Calculated properties

crystal & symmetry & functional & colour CIELAB (L*) & colour CIELAB (a*) & colour CIELAB (b*) & colour CIELAB (C*) \\
\hline
Mg-Cu compound Mg2Cu3 & Cmce & r²SCAN & 91 & 1 & 11 & 11 \\
Ta-Rh-Pt compound Ta2RhPt6 & C2/m & r²SCAN & 80 & 1 & 1 & 2 \\
ZrTeS & R3m & r2SCAN+rVV10 & 69 & 7 & 18 & 19 \\
La-Ni-Pd-Sn compound LaNiPdSn2 & P4/nmm & r²SCAN & 74 & 2 & 11 & 11 \\
Re-Rh-Pt compound ReRh2Pt2 & I4/mmm & r²SCAN & 89 & 0.00 & 3 & 3 \\
Sc2Rh3Pt3 & Pmmm & r²SCAN & 76 & 10 & -6 & 11 \\
Y-Zr-Zn compound YZr2Zn & Immm & r²SCAN & 79 & 1 & -1 & 2 \\
SnAs2Te4 & Cmcm & r2SCAN+rVV10 & 87 & 1 & 0.00 & 1 \\
maslovite (BiPtTe) & - & r2SCAN+rVV10 & 78 & 2 & -3 & 4 \\
Ba-Mg-Zn compound Ba2MgZn2 & C2/c & r²SCAN & 82 & 2 & 10 & 10 \\
magnesium palladium indium antimonide Mg2Pd4InSb & R-3m & r²SCAN & 68 & 22 & 1 & 22 \\
Hf3Fe2Ru & P4/mmm & r²SCAN & 75 & 2 & -2 & 3 \\
Ca2LaRu & Cmcm & r2SCAN+rVV10 & 78 & -1 & 5 & 5 \\
yttrium scandium germanide YScGe & P-62m & r²SCAN & 73 & -1 & 0.00 & 1 \\
Hf-Zr-Mn-Ru compound HfZrMnRu & P4mm & r²SCAN & 75 & 1 & 1 & 1 \\
NiPdBi2 & P-3m1 & r²SCAN & 83 & 0.00 & 2 & 2 \\